crystal & system & functional & remark & barrier to reach the tetragonal phase [meV per formula unit] \\
\hline
polar orthorhombic (Pca21) ZrO2 with Ga on 12.5% of the cation sites and compensating vacancies on 3.12% of the O sites & (111) film at 0% biaxial strain, one quasi-random Zr28Ga4O62 cell, uniform polarization reversal through the tetragonal structure & HSE06 on r²SCAN+rVV10 geometries & not checked against measurements; the polar phase is strongly distorted; the reversed state isn't stable & 4.5 \\
polar o-ZrO$_{2}$ with 12.5% of the cations replaced by Ti & Zr$_{28}$Ti$_{4}$O$_{64}$ SQS (one configuration), (001) film strained biaxially by +2%, collective polarization reversal, o-t-o path & r²SCAN+rVV10 & not checked against measurements; the tetragonal structure is distorted; the reversed state isn't stable & 0.8 \\